Computed values

- titanium monoarsenide (TiAs) (space group P63/mmc, no. 194): DFT (PBEsol) electrical resistivity at 300 K 32.1 μΩ cm
- Ti4AlSn (space group C2/m, no. 12): DFT (PBEsol) electrical resistivity at 300 K 34.4 μΩ cm
- WC-type niobium(III) nitride, (10-10) biaxial strain, ε = -2%: DFT (PBEsol) (remark: doubtful) electrical resistivity at 300 K 22.1 μΩ cm [experiment: unstrained NbN (phase not stated): resistivity 78 μΩ cm]
- ScZr2AgCu2Al3 (space group Amm2, no. 38): DFT (PBEsol) electrical resistivity at 300 K 65.0 μΩ cm
- HfRhSi2 (space group Pmn21, no. 31), lattice parameters set to HfNiSi2 values: DFT (r2SCAN) electrical resistivity at 300 K 51.2 μΩ cm
- BaPtGa (space group P63/mmc): DFT (r2SCAN) electrical resistivity at 300 K 42.4 μΩ cm
- ZrCu2Si2 (space group I4/mmm, no. 139): DFT (r2SCAN) electrical resistivity at 300 K 25.9 μΩ cm
- Ti3VC2As2 (space group P3m1, no. 156), lattice parameters set to Ti3VC2Sb2 values: DFT (PBEsol) electrical resistivity at 300 K 38.7 μΩ cm
- Ti5MoSb2 (space group P-4m2): DFT (PBEsol) (remark: doubtful) electrical resistivity at 300 K 121.2 μΩ cm
- Zr2WGe2Si4 (space group C222, no. 21): DFT (r2SCAN) electrical resistivity at 300 K 20.0 μΩ cm
- ZrPd3 (space group I4/mmm): DFT (PBEsol) electrical resistivity at 300 K 9.9 μΩ cm
- Ti3IrGa5 (space group P-62m, no. 189): DFT (PBEsol) electrical resistivity at 300 K 96.6 μΩ cm